crystal & space group & system & method & remark & quadrupole coupling eQVzz/h of ²⁷Al [MHz] & net spin on the atom (in its Voronoi cell) [electrons] \\
\hline
wurtzite aluminum nitride & P63mc & Ge_Al-S_N complex, charge +1, spin 1/2, about Cs symmetry, nucleus: Al with 4 N at 1.87 to 1.90 Å, 3.21 Å from the atom with the most spin, mean of 2 alike & PBEsol on HSE06 geometries & this charge is never the stable one & -1.77 & 0.010 \\